Calculated properties

Compound; Space group; Functional; Remark; ΔEf [eV per atom]
VMo₂SiN₂; #99; LDA; doubtful: it includes the strain energy of another functional's geometry; -0.64
Ti₂FeIr₂PdTl₂; #115; r²SCAN; -; -0.14
Sc2PtAl4Ge2; I4/mmm; TPSS; doubtful: it includes the strain energy of another functional's geometry; -0.67
Pb₅Ge₄Si₇; #6; r²SCAN; -; 0.27
ScAlBr6; Fm-3m; r²SCAN; -; -1.49
cadmium indate; #111; TM; -; -1.23
K₂CuAuCl₆; #139; PET-MAD-S 1.6 (machine-learned potential); -; -1.28
Zr5Ru4In; P4/mmm; r2SCAN+SOC; -; -0.64
BaZnPbGa₂; #44; rMS-RPBEl; -; -0.36
Zn₆NAsBi₂; #225; SCAN; doubtful: it includes the strain energy of another functional's geometry; 0.30
Zr₂Ag₂Ga₃Sn; #69; r2SCAN+SOC; doubtful: it includes the strain energy of another functional's geometry; -0.36
Cs₂SbF₆; #225; r2SCAN+rVV10; doubtful: it includes the strain energy of another functional's geometry; -2.78
WMoO6; P4/nmm; r²SCAN; -; -2.19
Al₂Se₃S₂; #8; PET-OMAD-S (machine-learned potential); -; -0.63
Mn₂NbVO₈; #10; PBEsol; -; -2.21
C₂Cl₄N₃Bi; #63; LDA; doubtful: it includes the strain energy of another functional's geometry; -0.07